compound & space group & system & method & remark & result \\
\hline
gaseous CF3OCH3 & - & name: methyl trifluoromethyl ether & G0W0@ωB97X-D3(BJ)//ωB97X-D3(BJ) & - & binding energy of occupied level 7, counted from the highest, with levels of like energy grouped 17.3 eV; binding energy of occupied level 8, counted from the highest, with levels of like energy grouped 17.5 eV \\
CH$_3$ on Al/Rh-terminated RhAl(110) in the presence of preadsorbed Al(CH$_3$) (5.9 × 10¹⁴ cm⁻²) & - & in-plane cell area 1.01 nm² & rev-vdW-DF2 & the layer rearranges into a higher form than its reference, and a lower one may exist & net QTAIM charge on the adsorbate -0.27 e; Δφ on adsorption -0.02 eV; harmonic ν$_{max}$ of the adsorbate 3037 cm^-1 \\
tetragonal (P42/nmc) HfO$_2$ co-doped with Y on 12.5% and Ge on 6.25% of the cation sites, with compensating vacancies on 3.12% of the O sites & - & zero external stress, random alloy modelled by one Hf$_{26}$Y$_4$Ge$_2$O$_{62}$ SQS & HSE & not checked against measurements; the tetragonal cell is distorted, and is tetragonal only on average & tr(ε$_∞$)/3 4.29 \\
α-Al2O3 & R-3c & C on Al's site next to Zr on Al's site, in its lowest form at each charge & r²SCAN & not checked against measurements & relaxation volume for q = +2, E$_F$ at the VBM 13.9 Å³; Ω$_{rel}$ for q = +2 with E$_F$ at the conduction-band minimum 29.8 Å³; strain derivative of the defect formation energy, dE_f/dε, for biaxial tension in the (001) plane, q = +2, E$_F$ at the VBM -118 meV/%; formation energy change per unit tensile strain under [100] uniaxial stress, q = +2, E$_F$ at the valence band maximum -41 meV/% \\
lone Bi adatom on stepped Pd(111) at the B step (triangular microfacet) & - & - & transition-state theory on r²SCAN+rVV10 with PBEsol's prefactor & this method missed its lab check on barriers; the slab's magnetism may be an artefact; the prefactor is assumed, and may be tenfold off & exchange rate per path for step descent at 25 °C 3e+09 s⁻¹; exchange rate per path for step descent at 100 °C 1e+10 s⁻¹; exchange rate per path for step descent at 250 °C 4.3e+10 s⁻¹ \\
TiSi & No. 62 & iron interstitial (Fe$_\text{i}$) & optB86b-vdW on r²SCAN geometries & not checked against measurements & heat of solution of Fe from bulk iron 1.97 eV \\
monoclinic HfO$_2$ & - & hafnium-site technetium, charge -1, spin 1, about C1 symmetry, nucleus: Tc with 6 O at 2.00 to 2.23 Å, part of the defect and with the most spin & PBEsol on HSE06 geometries & - & spin density integrated over the atom's Voronoi cell 1.613 electrons \\
β phase of the clean GaAs(001)-c(4×4) surface & - & reaction AsH2C(CH3)3(g) → AsHC(CH3)3* + H* (dissociative adsorption) at the two atoms of one dimer (bare As and bare As), dimer at the centre of its block, simulation cell of 1.28 nm² & HSE06-D3(BJ)//r²SCAN+rVV10 & r2SCAN+rVV10 missed its lab check on barriers & energy barrier measured from the adsorbed state 1.77 eV; E$_{TS}$ − E(separated reactants) 1.05 eV; energetic span δE, max(E$_j$ − E$_i$) with state j after state i 1.77 eV \\
antiferroelectric PbZrO$_3$ & - & sulfur dopant on an oxygen site (S$_\text{O}$), 4f site with 2 Zr neighbours at a mean 2.05 Å & HSE & a charge may not be stable; a lower state may be missing; the host's gap is unsure & (0/2-) level relative to the valence band maximum 3.75 eV; (0/2-) level's depth below the conduction band minimum 0.17 eV \\
anatase TiO$_2$(001) surface hydroxylated with 4.7 singly coordinated (terminal) OH per nm² & - & reaction O-H* + O-Ti(NEtMe)3* → (O)2Ti(NEtMe)2* + HNEtMe (later ligand exchange; following O-H* + Ti(NEtMe)4 → O-Ti(NEtMe)3* + HNEtMe; the grafted Ti is bonded to one O of the surface), A = 1.28 nm² per surface cell & r²SCAN+rVV10 & not checked against measurements; may be largely strain; the starting surface has a lower form & reaction energy ΔE$_r$ to the isolated products -0.01 eV; reaction energy to the adsorbed products, before desorption -0.28 eV; desorption energy E$_{des}$ (gaseous product) 0.27 eV \\
α-cristobalite SiO$_2$(101) surface with 4.9 single silanol groups per nm² & - & C atom (bonded to 3 H and Ga; one of 2 alike) of intact adsorbed GaMe2(OiPr), at a coverage of 0.61/nm² & PBEsol ΔSCF on r²SCAN+rVV10 geometries & its lab check passed, but had no case like this & C 1s binding energy (referenced to the vacuum level of the adsorbate-free surface, calibrated to one measured line) 289.32 eV \\
gas-phase electron-impact dissociative ionization of MoF$_5$(hmds) to MoF$_5$⁺ + hmds, with 2 electrons outgoing & - & hmds: bis(trimethylsilyl)amido & r²SCAN-D4//ωB97X-D3(BJ) & not checked against measurements & 0 K thermochemical threshold energy 12.35 eV \\
amorphous In-Ga oxide (In:Ga = 1:2) & - & O atom (bonded to 1 In and 2 Ga; 3.81 Å from the defect) at interstitial H (charge -1; as H on metal; nearest metals In at 1.8 Å, Ga at 2.3 Å, Ga at 2.5 Å, In at 3.0 Å and In at 3.1 Å) & r²SCAN & such values missed their lab check; a learned potential made the glass; usually not the lowest form at this charge & ¹⁷O quadrupolar coupling constant C_Q -5.43 MHz; quadrupole asymmetry parameter η 0.84 \\
N_O defect near the interface between amorphous HfO$_2$ and the amorphous InGa$_3$Zn$_2$O$_8$ beneath it & - & d$_{int}$ = 2.3 Å (in a-InGa$_3$Zn$_2$O$_8$, from interface #1) & HSE & one site in one model; the glass itself may hold the carrier; includes a wider rearrangement of the stack; its depth differs with its charge; this method missed its lab check & E(+4/+1) − E$_V$, with E$_V$ of amorphous InGa$_3$Zn$_2$O$_8$ 2.31 eV; E(+4/0) − E$_V$, with E$_V$ of amorphous InGa$_3$Zn$_2$O$_8$ 2.31 eV \\
Ta on W's site in amorphous Ru46W28N26 & - & mean over sites & r²SCAN & not checked against measurements; a learned potential made the glass; only 2 sites gave a value & substitutional energy with respect to bulk tantalum and bulk tungsten -1.40 eV \\
gas-phase dissociation Sc(SMe)3⁺ (rearranged) → Sc(SMe)2 + SMe⁺ (rearranged) & - & - & ωB97M-V//ωB97X-D3(BJ) & not checked against measurements & D(0 K) 3.48 eV \\